First-principles data

Compound, System, Method, Clamped-ion C33 [GPa]
wurtzite-structure GaN containing 33.3 at.% calcium and 16.7 at.% tantalum relative to total cations, "stress-free, one quasi-random Ga24Ca16Ta8N48 cell, single domain", r2SCAN+rVV10, 316
polar orthorhombic (Pca21) HfO2 with Si on 6.25% of the cation sites, "(001) film at -3% biaxial strain, one quasi-random Hf30Si2O64 cell, single domain, axis 1 the long one and 3 along the polarization as counted from fluorite", r2SCAN+rVV10, 462